With HSE06, we obtain for a Se-for-O substitution (SeO) in monoclinic HfO2 in #14 (3-fold Hf-coordinated O site, mean distance 2.08 Å, total magnetic moment 0 μB for q = 0 and 1 μB for q = -1) a ΔQ (0/-1) of 2.34 amu^½ Å and a largest single-atom relaxation between charge states 0 and -1 of 0.18 angstrom. Calculations on an Al monovacancy (VAl) in Al3Pt2 in #164 with r²SCAN (remark: not checked against measurements) yield a migration volume in the basal plane of 5.7 Å3, an in-plane attempt frequency ν* (Vineyard), basal plane of 13 THz and a magnitude of the imaginary frequency at the saddle point for basal-plane migration of 4.3 THz. Calculations on a-HfO2/a-In3GaZn2O8 interface with a nearby oxygen vacancy (6.0 Å into the amorphous HfO2 from interface 2, total charge +2, reaction: H in the O vacancy + H on a nearby anion → the vacancy + H2) with HSE06 + transition-state theory with a kT/h prefactor (remark: one path at one site in one model; not checked against measurements) yield an order of magnitude, log10(k/s⁻¹), of the forward rate with zero-point vibrational energy correction at 125 °C of -9.7, an order of magnitude, log10(k/s⁻¹), of the forward rate with zero-point vibrational energy correction at 400 °C of -0.2, a common logarithm of the zero-point-corrected back-reaction rate in s⁻¹ at 125 °C of 7.5 and a common logarithm of the zero-point-corrected back-reaction rate in s⁻¹ at 400 °C of 10.0. With r²SCAN, we obtain for Ce-alloyed polar Pca2₁ HfO2 with Ce on 6.25% of cation sites ((111) film, +1% biaxial strain, Hf30Ce2O64 SQS cell, homogeneous polarization switching via Pbcm with O crossing the cation planes) (remark: the same calculation in r2SCAN+rVV10 missed its lab check; real films switch at far lower fields) an E_c,int from the path's maximum slope, forward direction of 18.0 MV/cm and an ideal coercive field from the steepest point of the switching energy profile, backward of 18.1 MV/cm. Calculations on the step running along the [1-11] direction on the (110) facet of MoSi2 (C11b structure, unreconstructed, one layer high, from the vicinal (2 1 -1) surface with terraces 5.9 Å wide, second lowest-energy edge termination in PBEsol at midway chemical potentials, whose least coordinated atom is Si with 5 neighbours, with 1 more Si atom per period than the crystal and its terraces would have) with RPBE on rescaled PBEsol geometries (remark: the same calculation in r2SCAN+rVV10 missed its lab check) yield a step-edge formation energy per repeat (Δμ at the centre of the window between the elemental limits) of 765 meV, an E_step per unit length (μ midway between the pure-element limits) of 167.8 meV/Å, a formation energy per step period at the chemical potential of elemental molybdenum of 1115 meV and a formation energy per step period at the chemical potential of elemental silicon of 416 meV. Calculations on an Ir-for-Si substitution (IrSi) in 4H-CSi (energetically preferred configuration in each charge state) with r²SCAN (remark: not checked against measurements) yield a lowest principal elastic dipole moment at charge +1 and E_F = E_v (positive sign: defect expands the lattice) of 5.3 eV, an intermediate principal value of the force dipole tensor (elastic dipole, positive for dilation of the crystal) in the +1 charge state, E_F at the valence band top of 9.6 eV and a largest eigenvalue of the defect force-dipole tensor at charge +1, with the Fermi level at the valence band edge (positive when the defect expands the lattice) of 9.6 eV. With r²SCAN, we obtain for Mg segregated at the Σ5 (310)[001] symmetric tilt grain boundary in bcc Mo (substitutional at a Mo site 1.2 Å from the GB plane, one solute per 0.78 nm²) (remark: this method missed its lab check) an E_seg relative to a substitutional site in bulk Mo (negative if bound) of -0.16 eV. With B3LYP-D4/C-PCM with 12 explicit outer waters, we obtain for [Cu(NH3)2(H2O)4]2+ in water (octahedral, S = 1/2) a mean Cu–N(ammine) distance of 2.003 angstrom, a ⟨r(Cu–OH2)⟩ of 2.264 angstrom, a number of solute–H···OH₂ hydrogen bonds to the outer waters of 9 and a number of HOH···solute hydrogen bonds from the outer waters of 3. With ωB97M-V//ωB97X-D3(BJ), we obtain for the gas-phase dissociative ionization e⁻ + HfCp2Me2 → HfCpMe2⁺ + Cp + 2 e⁻ (remark: not checked against measurements) a 0 K thermochemical limit for the reaction of 10.46 eV. With r2SCAN on r2SCAN+rVV10 geometries, we obtain for a Cl atom (bonded to Si; one of 2 alike) of intact adsorbed SiH2Cl2 on bare NiAl(110) (coverage 1.08 per nm²) (remark: partly dissociated, with a bond stretched by over 18%) a ground-state partial charge on Cl from Bader analysis of -0.75 e, a Bader charge on core-ionised Cl, counting the hole's positive charge of -0.07 e and an extra electrons in the adsorbate's Bader volumes with the core hole relative to the ground state (overestimate of charge transfer) of 0.67. Calculations on SiBrCH3 adsorbate on the silicon-terminated (112) face of tetragonal-phase WSi2 with optB88-vdW//rev-vdW-DF2 (remark: the same calculation in rev-vdW-DF2 missed its lab check) yield a ΔE_form (ref. CH4(g), SiH4(g), HBr(g), H2(g)) of -1.48 eV. Calculations on silicon replacing nitrogen at the intrinsic stacking fault on the (111) plane in GaN in #216 (q = -1) with PBEsol on r2SCAN geometries (remark: not checked against measurements) yield a dopant segregation energy at the site closest to the fault plane, taken from the side of the polar fault with the lower dopant energy, negative values meaning segregation is favored of 0.188 eV and a dopant segregation energy at the most favorable site near the fault, taken from the side of the polar fault with the lower dopant energy, negative values meaning segregation is favored of 0.054 eV.